Relaxed structures from a DFT study of these cases:
- an N dangling bond (backed by two Si) with added H near the interface of Si3N4 on the polar faces of Al0.25Ga0.75N
- an N dangling bond (backed by two Si) near the interface of Si3N4 on the polar faces of Al0.25Ga0.75N

They can include metastable forms and reference structures, such as a clean host or a free molecule. Learned potentials proposed many of the starting structures, and made any amorphous part.

A periodic cell (Al20Ga55H20N146Si50, charge -1), relaxed in r2SCAN:
291
Lattice="11.4786 0 0 -0.4415 11.4701 0 -0.3003 -0.2072 23.7841" pbc="T T T"
H 7.27 10.317 0.014
N 10.197 1.204 0.47
N 0.042 6.633 0.539
N 9.174 4.412 0.677
N 6.99 1.982 0.781
N 3.83 2.717 0.831
N 0.749 3.524 0.834
N 6.089 5.029 0.767
N 2.124 8.899 0.833
N 10.561 9.681 0.813
N 4.303 11.08 0.772
N 1.634 0.417 0.941
N 3.101 5.807 0.943
N 8.302 7.372 0.914
N 5.242 8.043 0.904
N 7.467 10.424 0.999
Ga 8.743 2.498 1.234
Al 0.403 1.68 1.347
Ga 10.139 7.857 1.325
Al 9.248 10.971 1.304
Ga 6.534 0.278 1.417
Ga 3.359 0.895 1.43
Ga 5.686 3.19 1.392
Ga 10.951 4.874 1.395
Ga 7.835 5.572 1.442
Al 4.763 6.269 1.446
Ga 1.789 7.049 1.37
Al 0.838 10.188 1.406
Ga 2.577 4.098 1.452
Ga 6.986 8.634 1.536
Ga 3.9 9.332 1.488
N 8.788 2.514 3.246
N 9.226 10.935 3.224
N 0.356 1.753 3.264
N 10.963 4.844 3.307
N 10.101 7.84 3.286
N 0.859 10.073 3.316
N 6.525 0.204 3.364
N 3.489 0.953 3.377
N 5.659 3.319 3.351
N 2.574 4.055 3.399
N 7.823 5.545 3.365
N 4.822 6.327 3.368
N 1.733 7.11 3.368
N 6.946 8.611 3.444
N 3.894 9.318 3.414
Ga 1.682 0.443 3.915
Ga 10.095 1.24 3.937
Ga 6.995 2.011 3.927
Ga 9.201 4.284 3.949
Al 3.039 5.826 3.923
Ga 10.544 9.647 3.925
Ga 3.9 2.752 3.985
Ga 0.803 3.515 3.963
Al 6.085 5.054 3.971
Ga -0.035 6.606 3.99
Ga 8.33 7.341 3.974
Al 5.214 8.076 4.011
Al 2.134 8.853 3.993
Ga 7.454 10.432 3.965
Ga 4.342 11.142 4.03
N 2.995 5.837 5.847
N 1.69 0.454 5.886
N 10.094 1.222 5.887
N 6.983 1.953 5.896
N 3.891 2.746 5.926
N 0.772 3.538 5.915
N 9.251 4.295 5.897
N 6.104 5.038 5.854
N -0.033 6.552 5.939
N 8.333 7.355 5.909
N 5.189 8.124 5.888
N 2.161 8.846 5.893
N 10.533 9.645 5.875
N 7.419 10.451 5.915
N 4.366 11.123 5.98
Al 6.545 0.208 6.531
Ga 8.758 2.494 6.512
Ga 5.665 3.254 6.535
Ga 2.564 4.044 6.53
Al 10.981 4.794 6.526
Ga 7.871 5.552 6.499
Ga 4.771 6.314 6.52
Al 1.718 7.089 6.495
Ga 10.112 7.868 6.535
Ga 6.974 8.639 6.506
Al 3.89 9.36 6.524
Ga 9.209 10.911 6.543
Ga 3.45 0.959 6.564
Ga 0.381 1.732 6.559
Ga 0.828 10.139 6.551
N 6.534 0.208 8.431
N 8.752 2.495 8.448
N 10.992 4.777 8.418
N 7.823 5.546 8.43
N 1.723 7.086 8.381
N 6.942 8.618 8.447
N 3.918 9.32 8.411
N 3.42 0.994 8.522
N 0.413 1.69 8.521
N 5.626 3.278 8.489
N 2.603 3.995 8.487
N 4.823 6.307 8.475
N 10.105 7.901 8.473
N 0.842 10.182 8.519
N 9.209 10.906 8.49
Ga 9.198 4.303 9.035
Ga -0.042 6.588 9.037
Ga 8.313 7.351 9.02
Al 5.218 8.082 9.034
Ga 10.084 1.228 9.116
Ga 6.977 1.992 9.096
Al 3.893 2.749 9.112
Al 6.104 5.025 9.057
Ga 3.015 5.803 9.1
Ga 2.149 8.848 9.119
Ga 7.427 10.402 9.092
Ga 4.306 11.126 9.07
Al 1.713 0.446 9.172
Ga 0.836 3.497 9.158
Ga 10.555 9.685 9.2
N 9.19 4.304 10.95
N 6.124 4.993 10.946
N 8.341 7.372 10.923
N 5.207 8.076 10.916
N 10.055 1.29 11.046
N 3.897 2.756 11.005
N 2.959 5.826 11.041
N -0.019 6.622 10.953
N 7.429 10.404 11.049
N 4.261 11.038 11.005
N 1.687 0.44 11.082
N 7.03 1.974 11.059
N 2.175 8.794 11.08
N 0.81 3.46 11.153
N 10.553 9.745 11.211
Ga 6.461 0.161 11.595
Al 8.778 2.572 11.584
Ga 5.661 3.222 11.642
Ga 10.967 4.841 11.557
Ga 7.859 5.61 11.591
Ga 4.776 6.26 11.568
Ga 10.1 7.886 11.611
Ga 6.981 8.589 11.567
Al 3.924 9.257 11.611
Ga 3.466 0.958 11.715
Al 0.337 1.665 11.713
Al 1.666 7.057 11.683
Ga 2.59 4.04 11.816
Ga 9.13 11.028 11.78
Ga 0.939 10.114 11.877
H 0.163 1.27 13.239
H 3.691 1.106 13.286
N 6.093 0.017 13.424
N 8.914 2.944 13.382
N 6.978 8.276 13.45
N 10.791 5.17 13.46
N 8.064 5.765 13.5
N 5.002 6.105 13.461
N 1.391 7.142 13.549
N 9.995 7.798 13.498
N 4.055 8.688 13.554
N 5.57 3.141 13.727
N 2.941 4.284 13.672
N 9.017 -0.002 13.802
N 1.574 9.825 13.807
H 6.542 3.399 13.94
H -0.05 4.437 13.928
Si 9.145 4.561 13.942
Si 8.395 7.406 14.007
Si 5.487 7.614 14.045
H 4.254 9.622 13.951
Si -0.215 6.8 14.118
Si 4.534 4.653 14.229
Si 2.375 8.337 14.315
H 9.325 10.986 14.358
Si 5.614 1.353 14.456
Si 6.959 11.193 14.487
Si 8.843 1.737 14.58
N 0.506 3.457 15.006
Si 2.09 3.886 15.112
Si 0.899 10.616 15.095
N 7.258 1.389 15.153
N 1.554 0.808 15.362
N 10.674 10.683 15.504
N 9.19 4.311 15.605
N 3.365 2.758 15.707
N 8.465 7.861 15.711
N 4.663 0.474 15.77
N 10.056 1.839 15.805
N 5.686 7.665 15.756
N 6.588 10.182 15.788
N -0.385 6.781 15.869
Si 10.651 3.469 15.995
N 4.735 4.843 15.955
N 2.811 8.066 16.004
Si -0.079 0.865 16.078
Si 3.029 1.197 16.136
H 9.023 5.1 16.212
N 1.98 5.283 16.262
Si 7.037 8.594 16.292
Si 9.814 7.587 16.74
N 1.269 10.026 16.739
Si 4.537 3.351 16.833
Si 4.37 7.941 16.752
Si 5.267 10.872 16.774
H 6.424 2.071 16.924
Si 0.502 5.72 16.994
Si 3.459 5.4 17.055
Si -0.384 10.235 17.125
Si 2.498 9.179 17.439
N 4.241 9.589 17.39
N 11.04 4.214 17.485
N 5.699 2.372 17.582
H 6.8 6.059 17.701
N -0.141 0.344 17.84
N 2.601 1.357 17.792
N 10.297 8.937 17.772
N 9.389 6.455 17.944
N 6.857 0.127 18.031
N 4.072 6.711 17.956
N 7.082 8.776 18.007
N 3.509 4.012 18.066
H 2.002 0.637 18.168
H 8.808 2.136 18.385
N 0.6 6.746 18.439
Si 7.924 6.005 18.648
Si 7.378 10.369 18.73
Si 2.67 2.743 18.787
Si 10.054 3.892 18.906
Si 5.927 1.287 19.004
N 9.621 2.21 18.996
N 8.347 4.443 19.2
Si 10.565 6.515 19.217
N 2.106 8.857 19.184
Si 10.365 0.698 19.252
N 8.985 10.68 19.353
Si 10.118 9.305 19.476
Si 6.501 8.137 19.569
Si 4.272 6.292 19.673
N 4.984 -0.048 19.814
N 1.293 3.037 19.819
Si 1.599 7.274 19.779
N 10.917 4.986 19.946
N 3.792 2.32 19.998
N 5.423 4.919 20.032
N 2.563 5.872 20.129
N 7.498 6.877 20.106
N 4.895 7.939 20.13
N 6.39 2.49 20.233
N 9.905 7.783 20.166
N 6.644 9.766 20.172
Si 7.105 4.055 20.292
N 2.142 0.326 20.368
N -0.026 9.897 20.445
Si 1.717 10.07 20.426
Si 1.117 4.664 20.461
Si 3.773 0.754 20.648
Si 4.887 3.384 20.61
Si 4.784 9.748 20.652
Si 1.126 1.607 20.9
N 10.986 0.949 20.989
H -0.389 10.712 20.955
Si 8.699 7.39 21.316
N 0.706 7.38 21.42
H 0.161 8.242 21.374
N 3.139 9.884 21.527
Si 7.264 10.104 21.768
N 8.367 0.293 22.011
N 7.347 4.328 22.037
N 0.777 4.837 22.183
N 9.545 6.043 22.22
N 8.212 8.76 22.18
H 7.562 0.841 22.337
N 4.071 0.948 22.332
N 4.507 3.656 22.272
N 5.534 10.156 22.262
Si 9.809 1.266 22.355
N 1.665 2.301 22.394
N 10.107 3.046 22.378
H 5.473 6.152 22.403
Si -0.162 6.25 22.493
Si 8.957 4.416 22.684
Si 5.764 4.758 22.793
Si 4.049 10.832 22.803
Si 3.42 2.419 22.891
Si 0.37 3.357 22.892
H 1.898 8.669 23.596
H 10.205 9.449 23.573
H 7.947 7.321 23.686
H 4.971 7.894 23.667

A periodic cell (Al20Ga55H20N146Si50, charge +1, net moment 2 μB), relaxed in HSE06:
291
Lattice="11.4786 0 0 -0.4415 11.4701 0 -0.3003 -0.2072 23.7841" pbc="T T T"
H 7.295 10.305 0.021
N 10.196 1.202 0.469
N 0.038 6.632 0.533
N 9.172 4.41 0.677
N 6.989 1.979 0.799
N 3.829 2.714 0.832
N 0.749 3.522 0.835
N 6.085 5.025 0.768
N 2.122 8.9 0.847
N 10.562 9.681 0.828
N 4.302 11.077 0.768
N 8.303 7.371 0.922
N 5.242 8.041 0.918
N 1.635 0.415 0.956
N 3.098 5.805 0.965
N 7.469 10.419 1.007
Ga 8.741 2.497 1.242
Ga 10.138 7.858 1.335
Al 9.25 10.968 1.319
Ga 6.538 0.273 1.423
Ga 3.36 0.892 1.437
Al 0.404 1.677 1.355
Ga 5.685 3.188 1.401
Ga 10.95 4.872 1.395
Ga 7.831 5.573 1.444
Ga 1.787 7.051 1.376
Al 0.837 10.189 1.424
Ga 2.577 4.094 1.46
Al 4.76 6.268 1.458
Ga 6.986 8.63 1.549
Ga 3.899 9.329 1.497
N 9.226 10.934 3.237
N 0.356 1.753 3.272
N 8.79 2.512 3.252
N 10.962 4.844 3.308
N 10.1 7.838 3.296
N 0.859 10.073 3.332
N 6.526 0.201 3.372
N 3.492 0.952 3.384
N 5.66 3.317 3.36
N 2.574 4.051 3.408
N 7.823 5.543 3.368
N 4.824 6.325 3.379
N 1.731 7.11 3.374
N 3.896 9.319 3.423
N 6.947 8.61 3.456
Ga 1.684 0.443 3.914
Ga 10.096 1.239 3.939
Ga 6.997 2.009 3.926
Ga 9.2 4.282 3.948
Al 3.039 5.826 3.918
Ga 10.545 9.645 3.931
Ga 3.902 2.75 3.988
Ga 0.801 3.517 3.963
Al 6.086 5.052 3.975
Ga -0.035 6.605 3.991
Ga 8.329 7.338 3.977
Al 5.214 8.075 4.015
Al 2.137 8.851 3.998
Ga 7.453 10.431 3.969
Ga 4.343 11.139 4.034
N 1.692 0.454 5.891
N 10.096 1.221 5.894
N 6.988 1.951 5.903
N 3.894 2.742 5.934
N 0.773 3.538 5.922
N 9.249 4.292 5.901
N 6.105 5.036 5.863
N 2.997 5.838 5.851
N -0.033 6.554 5.943
N 8.334 7.353 5.916
N 5.191 8.123 5.897
N 2.161 8.846 5.903
N 10.534 9.646 5.886
N 7.422 10.449 5.924
N 4.366 11.123 5.988
Al 6.546 0.205 6.527
Ga 8.763 2.49 6.51
Ga 5.669 3.251 6.527
Ga 2.569 4.045 6.512
Al 10.979 4.797 6.514
Ga 7.873 5.551 6.493
Ga 4.772 6.314 6.511
Al 1.719 7.087 6.488
Ga 10.111 7.868 6.53
Ga 6.975 8.637 6.501
Al 3.892 9.358 6.521
Ga 0.83 10.142 6.547
Ga 9.21 10.912 6.542
Ga 3.449 0.955 6.56
Ga 0.383 1.729 6.55
N 6.535 0.204 8.436
N 10.985 4.785 8.412
N 7.825 5.544 8.434
N 1.724 7.085 8.386
N 6.944 8.616 8.45
N 3.92 9.318 8.416
N 3.418 0.988 8.531
N 0.416 1.691 8.526
N 8.761 2.489 8.459
N 5.632 3.273 8.493
N 2.614 3.999 8.482
N 4.824 6.306 8.479
N 10.104 7.901 8.476
N 0.844 10.185 8.528
N 9.212 10.909 8.5
Ga 9.196 4.3 9.02
Al 6.106 5.024 9.043
Ga -0.043 6.593 9.02
Ga 8.312 7.35 9.01
Al 5.222 8.081 9.023
Ga 10.094 1.227 9.116
Ga 6.984 1.985 9.078
Al 3.899 2.742 9.083
Ga 0.835 3.51 9.098
Ga 3.021 5.807 9.076
Ga 2.151 8.849 9.103
Ga 7.427 10.398 9.076
Ga 4.308 11.122 9.056
Al 1.71 0.448 9.174
Ga 10.557 9.682 9.184
N 9.193 4.3 10.948
N 6.126 4.992 10.947
N 8.34 7.369 10.922
N 5.207 8.07 10.919
N 3.906 2.745 11
N -0.022 6.629 10.951
N 7.432 10.398 11.044
N 4.262 11.032 11.004
N 1.675 0.451 11.115
N 10.081 1.289 11.073
N 7.036 1.964 11.055
N 0.821 3.506 11.092
N 2.966 5.824 11.052
N 2.173 8.79 11.078
N 10.554 9.739 11.21
Ga 10.96 4.854 11.518
Ga 4.789 6.263 11.547
Ga 6.467 0.15 11.58
Al 8.783 2.567 11.57
Ga 5.679 3.217 11.598
Ga 7.867 5.609 11.573
Ga 10.093 7.886 11.598
Ga 6.982 8.584 11.557
Al 3.92 9.251 11.595
Ga 3.475 0.939 11.703
Al 0.36 1.738 11.678
Ga 2.602 4.025 11.678
Al 1.66 7.06 11.67
Ga 9.133 11.013 11.743
Ga 0.932 10.101 11.857
H 3.739 1.123 13.283
H 0.314 1.81 13.279
N 6.11 0.004 13.416
N 8.896 2.936 13.379
N 6.967 8.256 13.447
N 10.783 5.153 13.458
N 8.056 5.752 13.495
N 4.967 6.096 13.466
N 9.987 7.774 13.491
N 1.401 7.097 13.557
N 4.043 8.673 13.555
N 5.591 3.131 13.743
N 2.993 4.23 13.69
N 9.029 -0.01 13.803
N 1.553 9.796 13.812
H 6.58 3.36 13.909
H -0.053 4.46 13.865
Si 9.127 4.545 13.93
H 4.243 9.607 13.944
Si 8.386 7.392 14.006
Si 5.474 7.619 14.046
Si -0.225 6.8 14.115
Si 4.654 4.642 14.262
Si 2.37 8.323 14.319
Si 5.637 1.328 14.443
H 9.332 10.977 14.358
Si 8.84 1.709 14.549
Si 6.968 11.17 14.483
N 7.27 1.367 15.15
Si 0.901 10.603 15.098
N 0.531 3.461 15.161
Si 2.147 3.902 15.198
N 1.545 0.816 15.338
N 10.681 10.677 15.514
N 9.151 4.315 15.606
N 10.1 1.846 15.743
N 3.372 2.77 15.663
N 8.454 7.849 15.71
N 4.665 0.491 15.752
N 5.676 7.651 15.754
N 6.582 10.171 15.785
N -0.399 6.778 15.865
N 4.731 4.842 15.972
N 2.795 8.038 16.012
Si -0.076 0.837 16.104
Si 3.035 1.181 16.105
Si 10.542 3.463 16.075
H 8.979 5.119 16.194
N 1.944 5.278 16.253
Si 7.027 8.584 16.294
Si 9.798 7.589 16.748
Si 4.364 7.943 16.75
N 1.282 10.042 16.739
Si 5.273 10.874 16.775
H 6.424 2.059 16.926
Si 4.552 3.354 16.852
Si 0.464 5.758 17.017
Si 3.447 5.411 17.071
Si -0.374 10.226 17.138
Si 2.496 9.172 17.444
N 4.228 9.592 17.359
N 11.033 4.238 17.49
N 5.689 2.359 17.572
N 2.593 1.39 17.745
H 6.81 6.058 17.701
N -0.14 0.346 17.838
N 10.298 8.932 17.773
N 6.833 0.129 18.027
N 3.482 4 18.033
N 9.396 6.449 17.95
N 4.055 6.715 17.958
N 7.072 8.775 18.006
H 2.008 0.655 18.118
N 0.597 6.756 18.439
H 8.686 2.169 18.653
Si 7.928 6.008 18.659
Si 7.363 10.371 18.726
Si 2.671 2.731 18.797
Si 10.046 3.906 18.935
Si 5.893 1.286 19.018
N 9.646 2.226 18.973
N 8.351 4.447 19.214
Si 10.564 6.529 19.237
N 2.105 8.853 19.175
Si 10.365 0.701 19.264
N 8.977 10.69 19.331
Si 10.105 9.312 19.477
Si 6.5 8.138 19.575
Si 4.273 6.295 19.687
N 4.978 -0.061 19.806
N 1.307 3.042 19.822
Si 1.598 7.275 19.787
N 10.933 4.995 19.943
N 3.835 2.291 19.951
N 5.413 4.912 20.022
N 2.561 5.87 20.118
N 7.492 6.872 20.107
N 4.891 7.94 20.122
N 6.401 2.496 20.219
N 9.889 7.794 20.168
N 6.641 9.767 20.168
N 2.137 0.335 20.334
Si 7.098 4.072 20.305
N -0.027 9.904 20.421
Si 1.715 10.077 20.412
Si 1.128 4.669 20.475
Si 4.893 3.372 20.614
Si 3.768 0.733 20.652
Si 4.781 9.752 20.653
Si 1.125 1.606 20.903
H -0.387 10.713 20.942
N 10.988 0.942 20.989
Si 8.689 7.388 21.325
H 0.146 8.229 21.345
N 0.691 7.369 21.392
N 3.134 9.905 21.507
Si 7.258 10.104 21.77
N 8.37 0.287 22.013
N 7.339 4.334 22.038
N 0.774 4.834 22.185
N 9.541 6.037 22.21
N 8.195 8.755 22.177
N 5.525 10.158 22.25
H 7.567 0.836 22.336
N 4.061 0.947 22.326
N 4.499 3.646 22.264
Si 9.809 1.259 22.377
N 1.664 2.301 22.389
N 10.105 3.04 22.378
H 5.448 6.138 22.395
Si -0.171 6.243 22.496
Si 8.953 4.411 22.691
Si 5.753 4.752 22.801
Si 4.047 10.835 22.805
Si 3.415 2.415 22.898
Si 0.365 3.353 22.897
H 1.89 8.681 23.611
H 10.215 9.457 23.591
H 7.948 7.325 23.697
H 4.972 7.883 23.684

A periodic cell (Al20Ga55H20N146Si50, charge -1), relaxed in HSE06:
291
Lattice="11.4786 0 0 -0.4415 11.4701 0 -0.3003 -0.2072 23.7841" pbc="T T T"
H 7.291 10.313 0.016
N 10.199 1.205 0.47
N 0.04 6.633 0.532
N 9.175 4.412 0.675
N 6.992 1.981 0.801
N 3.831 2.716 0.828
N 0.752 3.525 0.832
N 6.09 5.028 0.764
N 2.123 8.9 0.842
N 10.563 9.682 0.825
N 4.305 11.076 0.766
N 8.305 7.373 0.917
N 5.244 8.042 0.913
N 1.636 0.416 0.957
N 3.1 5.807 0.964
N 7.471 10.421 1.002
Ga 8.746 2.499 1.236
Al 0.405 1.68 1.35
Ga 10.141 7.857 1.33
Al 9.252 10.972 1.312
Ga 6.538 0.274 1.417
Ga 3.364 0.894 1.429
Ga 5.686 3.192 1.392
Ga 10.953 4.874 1.389
Ga 7.834 5.573 1.439
Ga 1.786 7.05 1.372
Al 0.838 10.189 1.421
Ga 2.578 4.094 1.454
Al 4.764 6.268 1.453
Ga 6.988 8.631 1.541
Ga 3.9 9.331 1.491
N 8.792 2.514 3.248
N 9.226 10.935 3.231
N 0.357 1.754 3.268
N 10.963 4.845 3.304
N 10.101 7.838 3.291
N 0.86 10.072 3.327
N 6.526 0.202 3.366
N 3.494 0.952 3.378
N 5.66 3.319 3.353
N 2.574 4.052 3.401
N 7.825 5.545 3.364
N 4.826 6.326 3.373
N 1.731 7.11 3.369
N 6.948 8.61 3.449
N 3.896 9.318 3.417
Ga 1.686 0.445 3.913
Ga 10.097 1.24 3.938
Ga 6.997 2.01 3.924
Ga 9.203 4.284 3.949
Al 3.04 5.825 3.919
Ga 10.545 9.644 3.93
Ga 3.902 2.752 3.987
Ga 0.802 3.518 3.962
Al 6.088 5.052 3.973
Ga -0.035 6.604 3.993
Ga 8.33 7.339 3.978
Al 5.215 8.076 4.014
Al 2.138 8.85 3.997
Ga 7.452 10.432 3.968
Ga 4.344 11.141 4.033
N 2.997 5.835 5.846
N 1.693 0.454 5.886
N 10.095 1.22 5.888
N 6.985 1.952 5.895
N 3.892 2.745 5.927
N 0.773 3.538 5.915
N 9.251 4.294 5.897
N 6.105 5.037 5.857
N -0.033 6.551 5.941
N 8.334 7.354 5.912
N 5.191 8.123 5.891
N 2.163 8.845 5.896
N 10.533 9.644 5.879
N 7.421 10.449 5.918
N 4.367 11.123 5.981
Al 6.546 0.207 6.532
Ga 8.759 2.492 6.512
Ga 5.666 3.252 6.534
Ga 2.565 4.044 6.528
Al 10.982 4.792 6.527
Ga 7.872 5.551 6.5
Ga 4.771 6.313 6.518
Al 1.72 7.086 6.494
Ga 10.112 7.866 6.538
Ga 6.974 8.638 6.508
Al 3.893 9.357 6.525
Ga 0.829 10.14 6.55
Ga 9.209 10.91 6.545
Ga 3.451 0.958 6.565
Ga 0.383 1.731 6.557
N 6.535 0.207 8.433
N 8.753 2.493 8.447
N 10.992 4.775 8.419
N 7.824 5.544 8.431
N 1.723 7.083 8.381
N 6.943 8.617 8.449
N 3.92 9.318 8.411
N 3.422 0.992 8.521
N 0.413 1.688 8.519
N 5.627 3.276 8.488
N 2.604 3.995 8.484
N 4.823 6.305 8.473
N 10.105 7.899 8.476
N 0.842 10.18 8.516
N 9.209 10.904 8.492
Ga 9.198 4.3 9.034
Ga -0.041 6.586 9.035
Ga 8.312 7.349 9.022
Al 5.219 8.079 9.034
Ga 10.084 1.227 9.113
Ga 6.977 1.991 9.095
Al 3.893 2.749 9.111
Al 6.103 5.024 9.057
Ga 3.017 5.801 9.1
Ga 2.15 8.846 9.115
Ga 7.426 10.401 9.094
Ga 4.308 11.124 9.068
Al 1.713 0.444 9.169
Ga 0.839 3.495 9.154
Ga 10.556 9.684 9.201
N 9.191 4.302 10.949
N 6.124 4.99 10.946
N 8.34 7.37 10.925
N 5.207 8.071 10.917
N 10.055 1.288 11.042
N 3.897 2.755 11.005
N 2.959 5.824 11.04
N -0.021 6.619 10.953
N 4.264 11.033 11.004
N 1.687 0.436 11.076
N 7.029 1.972 11.057
N 0.813 3.461 11.145
N 2.173 8.793 11.076
N 7.429 10.402 11.052
N 10.551 9.742 11.212
Ga 6.462 0.159 11.597
Al 8.779 2.57 11.582
Ga 5.661 3.219 11.64
Ga 10.968 4.837 11.556
Ga 7.86 5.607 11.59
Ga 4.775 6.256 11.569
Ga 10.098 7.883 11.612
Ga 6.981 8.585 11.569
Al 3.921 9.251 11.604
Ga 3.466 0.954 11.705
Al 0.339 1.667 11.701
Al 1.664 7.056 11.682
Ga 2.59 4.039 11.814
Ga 9.13 11.028 11.777
Ga 0.938 10.112 11.873
H 0.178 1.286 13.232
H 3.684 1.102 13.282
N 6.097 0.031 13.428
N 8.916 2.942 13.378
N 10.795 5.165 13.459
N 8.068 5.757 13.497
N 5.003 6.093 13.463
N 1.384 7.146 13.548
N 9.99 7.788 13.498
N 6.974 8.264 13.451
N 4.052 8.678 13.551
N 5.565 3.135 13.733
N 2.936 4.284 13.673
N 9.016 0.006 13.806
N 1.572 9.825 13.806
H 6.534 3.397 13.945
H -0.051 4.438 13.931
Si 9.152 4.557 13.936
H 4.255 9.61 13.945
Si 8.391 7.395 14.007
Si 5.483 7.603 14.043
Si -0.22 6.795 14.116
Si 4.527 4.644 14.234
Si 2.372 8.339 14.312
H 9.323 10.998 14.363
Si 5.62 1.361 14.462
Si 6.959 11.205 14.492
Si 8.848 1.742 14.582
N 0.51 3.457 15.017
Si 2.09 3.893 15.118
Si 0.903 10.617 15.096
N 7.262 1.393 15.159
N 1.559 0.808 15.367
N 10.68 10.69 15.503
N 9.191 4.305 15.598
N 3.365 2.766 15.707
N 8.46 7.856 15.711
N 4.667 0.487 15.77
N 10.063 1.841 15.805
N 5.683 7.665 15.754
N 6.587 10.186 15.787
N -0.392 6.775 15.866
Si 10.651 3.471 15.994
N 4.727 4.844 15.959
N 2.81 8.067 16.002
Si -0.072 0.868 16.078
Si 3.033 1.204 16.137
H 9.018 5.091 16.205
N 1.973 5.284 16.269
Si 7.033 8.596 16.285
Si 9.811 7.584 16.738
Si 4.37 7.945 16.749
N 1.268 10.025 16.736
Si 4.531 3.354 16.838
Si 5.268 10.877 16.772
H 6.409 2.061 16.923
Si 0.49 5.718 16.993
Si 3.453 5.402 17.058
Si -0.384 10.237 17.122
Si 2.498 9.177 17.431
N 4.237 9.592 17.379
N 11.031 4.221 17.485
N 5.687 2.367 17.581
H 6.798 6.067 17.706
N -0.14 0.344 17.838
N 2.599 1.366 17.79
N 10.295 8.937 17.765
N 9.389 6.454 17.945
N 6.845 0.13 18.03
N 4.068 6.716 17.954
N 7.077 8.78 18.003
N 3.512 4.017 18.073
H 1.995 0.649 18.161
H 8.807 2.142 18.402
N 0.595 6.747 18.434
Si 7.926 6.01 18.65
Si 7.373 10.373 18.724
Si 2.674 2.744 18.791
Si 10.054 3.9 18.906
Si 5.913 1.293 19.004
N 9.629 2.217 18.997
N 8.347 4.448 19.204
Si 10.564 6.519 19.218
N 2.108 8.855 19.176
Si 10.369 0.701 19.25
N 8.983 10.684 19.342
Si 10.115 9.309 19.464
Si 6.5 8.14 19.563
Si 4.269 6.296 19.669
N 4.985 -0.047 19.814
N 1.299 3.044 19.822
Si 1.594 7.274 19.769
N 10.919 4.99 19.946
N 3.797 2.313 19.997
N 5.42 4.925 20.042
N 2.56 5.877 20.124
N 7.495 6.879 20.104
N 4.895 7.944 20.123
N 6.387 2.5 20.226
N 9.9 7.79 20.162
N 6.644 9.768 20.166
Si 7.099 4.067 20.292
N 2.14 0.328 20.361
N -0.025 9.9 20.427
Si 1.718 10.072 20.412
Si 1.119 4.672 20.459
Si 4.887 3.383 20.61
Si 4.786 9.755 20.645
Si 3.771 0.746 20.651
Si 1.129 1.612 20.896
H -0.385 10.713 20.939
N 10.99 0.949 20.989
Si 8.694 7.392 21.311
H 0.144 8.231 21.345
N 0.695 7.374 21.401
N 3.143 9.898 21.512
Si 7.265 10.102 21.762
N 8.376 0.285 22.017
N 7.346 4.33 22.035
N 0.775 4.837 22.181
N 9.541 6.043 22.215
N 8.203 8.755 22.178
H 7.569 0.838 22.322
N 4.066 0.946 22.333
N 4.507 3.651 22.272
N 5.535 10.159 22.252
Si 9.815 1.263 22.359
N 1.666 2.303 22.393
N 10.108 3.043 22.382
H 5.464 6.149 22.403
Si -0.169 6.246 22.483
Si 8.957 4.416 22.683
Si 5.763 4.755 22.789
Si 4.051 10.833 22.796
Si 3.419 2.418 22.888
Si 0.369 3.357 22.89
H 1.889 8.68 23.606
H 10.212 9.456 23.587
H 7.955 7.327 23.691
H 4.973 7.884 23.678
